| crystal | case | method | remark | work function shift relative to the uncoated surface [eV] |
|---|---|---|---|---|
| bare Cu(100) | ordered monolayer of the phosphonic acid C8H19O3P (R-PO(OH)2 → RPO3H* + ½ H2, R = octyl), 3.94 molecules per nm², 1 per cell | rev-vdW-DF2 | this kind of calculation missed its lab check; such changes were mostly too negative | -1.43 |
| clean Au(111) | ordered monolayer of the carboxylic acid C9H18O2 (R-COOH → RCOO* + ½ H2, R = octyl), packing density 4.58 molecules/nm², 1 per supercell | rev-vdW-DF2 | this kind of calculation missed its lab check; such changes were mostly too negative; without the herringbone reconstruction | -0.90 |